Simulation summary

beta-Si3N4, C_N–O_i, charge +2, C1 symmetry, local vibrational mode: the 2nd highest of 2, in a phonon gap
functional: DFT (r2SCAN)
remark: its lab check passed, but had no case like this; may lie within the host's longitudinal optical band
mode frequency (harmonic): 761 cm^-1
harmonic frequency with ¹³C substituted for ¹²C at the defect C atom: 760 cm^-1
¹⁸O-labelled mode wavenumber in the harmonic approximation (label replacing the ¹⁶O of the defect): 754 cm^-1

adsorbed nickel cluster of 5 atoms on clean MgO(100), lowest in energy among the heaped or upright isomers
functional: r2SCAN+rVV10
d_min(Ni-Ni) in the cluster: 2.27 Å
min. distance to a surface oxygen atom: 1.95 Å
net Bader charge of the cluster: -0.43 e
cluster net spin magnetic moment from Hirshfeld analysis: 2.3 μB
adhesion energy of the cluster to the support, without cluster relaxation energy (positive = attractive): 3.96 eV

SiC (P6_3mc), 4H phase, strain applied normal to the (0001) plane with in-plane lattice vectors fixed
functional: DFT-PBEsol
true stress at 1.2% elongation: 6.37 GPa
true stress at 3% elongation: 15.3 GPa
true stress at 6% elongation: 28.1 GPa
true stress at 9% elongation: 38.1 GPa
true stress at 12% elongation: 44.9 GPa
true stress at 15% elongation: 47.7 GPa

Ru2Al3 (I4/mmm), random distribution of aluminum vacancies, c = 6.0/100 per lattice site, or 10% relative to Al sites only
functional: DFT-PBEsol
shortest Ru–Ru distance: 2.36 Å
shortest Ru–Al distance: 2.41 Å
shortest Al–Al distance: 2.58 Å

alpha-quartz SiO2 (P3221), C on O's site next to interstitial Cu, charge -1, atom: O with 1 Si at 1.57 Å and 1 Cu at 1.79 Å, 1.8 Å from the defect
functional: r2SCAN ΔSCF
remark: such values missed their lab check
ΔE_B(O 1s) relative to the perfect crystal: -3.03 eV
O 1s initial-state CLS vs. defect-free bulk: -2.42 eV
final-state relaxation contribution to the O 1s BE shift from the perfect-lattice value: -0.61 eV

dissociation of adsorbed Mo(CH3C(O)CC(CH3)O)(acac) into Mo(acac)* and CH3C(O)CC(CH3)O* on Mo(110), acac: acetylacetonate
functional: optB88-vdW//rev-vdW-DF2
remark: this method puts whole depositions too far uphill
reaction energy relative to isolated adsorbed species, without coadsorbate interactions: 0.27 eV

free-standing 1T-HfSe2 monolayer with Se at the Hf site
functional: rev-vdW-DF2
preferred charge state when the Fermi level lies at the middle of the band gap: 0.00 e

an isolated pair of neutral Zn and Y atoms, lowest electronic state found, classical scattering by the repulsive part of the potential, by centre-of-mass energy
functional: scalar-relativistic PBE0
remark: not checked against measurements
transport cross-section σ_tr at E = 100 eV: 4.11 Å²
transport cross-section σ_tr at E = 300 eV: 2.50 Å²
transport cross-section σ_tr at E = 1000 eV: 1.39 Å²
transport cross-section σ_tr at E = 3000 eV: 0.739 Å²

gas-phase dissociative electron attachment e⁻ + SnMe(OMe) → Sn(OMe)⁻ + CH3
functional: CCSD(T)//ωB97X-D3(BJ)
remark: not checked against measurements
thermochemical onset at 0 K: 1.53 eV

the reaction IrF6* + AlH2* → IrF5* + AlH2F* on Al/Ir-terminated IrAl(110)
functional: rev-vdW-DF2
remark: this method puts whole depositions too far uphill; the surface itself rearranges; a bond is so stretched that an adsorbate may be little more than its pieces
reaction energy relative to isolated adsorbed species, without coadsorbate interactions: -3.48 eV

Cl-covered Si(110), neutral P atom on Si's site, 1.25 nm² cell
functional: HSE06-D3(BJ)//r2SCAN+rVV10
remark: r2SCAN+rVV10 missed its lab check; includes the strain of a crowded layer; its electronic state is in doubt
E(top layer) − E(layer 6): 0.42 eV
segregation energy from the 6th to the 2nd atomic layer, negative if favorable: -0.05 eV
E_seg(6→3), negative = favourable: 0.05 eV
ΔE(6→4), negative when favorable: 0.02 eV
segregation energy from the sixth atomic layer to the top atomic layer, with that site's Cl gone to the gas as ½ Cl2 (negative if favourable): 0.21 eV

2H-AlN, Ge_N, charge +1, spin 1, about Cs symmetry, nucleus: N with 4 Al at 1.87 to 1.91 Å, 3.14 Å from the atom with the most spin, mean of 2 alike
functional: r2SCAN on HSE06 geometries
remark: in a test radical the isotropic part was over 25% off the all-electron value
isotropic part of the nitrogen-14 hyperfine tensor: 7.69 MHz
dipolar hyperfine coupling T of ¹⁴N (A∥ = A_iso + 2T): 2.18 MHz

the reaction Mo(CH3NCH2)(N(CH3)2)* → Mo(N(CH3)2)* + CH3NCH2* on Si-terminated tetragonal MoSi2(112)
functional: r2SCAN+rVV10//rev-vdW-DF2
remark: the same calculation in rev-vdW-DF2 missed its lab check
reaction barrier measured from the adsorbed reactant: 1.38 eV

InGaZnO4 (amorphous, quench rate = 270 K/ps), In atom (bonded to 6 O at 2.12 to 2.32 Å), pristine, quenched model 7
functional: LAK on r2SCAN geometries
remark: such values missed their lab check, which had only other elements; a learned potential made the glass
C_Q (e²qQ/h) of ¹¹⁵In: 211 MHz

wurtzite-structure AlN containing 16.7 at.% zinc and 16.7 at.% silicon relative to total cations, film orientation (0001), +3% biaxial strain, single quasi-random Al32Zn8Si8N48 supercell, mono-domain
functional: DFT-PBEsol
remark: the same calculation in r2SCAN+rVV10 missed its lab check
piezoelectric modulus d33,f of a laterally clamped film along the surface normal: 6.54 pm/V

Ge–Si bond cleavage in GeH2(OH)-SiH3 (a cluster model of SiGe) by OH⁻ in aqueous solution, 1 M etchant, 3 more waters treated explicitly, associative channel
functional: ωB97M-V/C-PCM//B3LYP-D4
remark: this method missed its lab check; ωB97M-V's barriers for Ge and SiGe are far above those from measured etch rates
Gibbs free energy barrier at 25 °C (largest rise from the reactants or any preceding minimum): 79.7 kJ mol⁻¹
log10 of the Eyring rate constant per bond (s⁻¹) at 25 °C and 1 M etchant: -1.2